First-principles data

With r2SCAN, we obtain for V_O with added N near the a-La2O3/a-SiO2 interface (within non-crystalline La2O3, 1.8 Å from interface no. 1) (remark: one site in one model; a lower electronic state wasn't relaxed; not checked against measurements) a detachment energy of nitrogen as a free atom, with the charge state staying at 0 of 5.99 eV and a N binding energy with EF at the conduction band edge of a-La2O3 (free-atom reference, positive = bound) of 8.39 eV.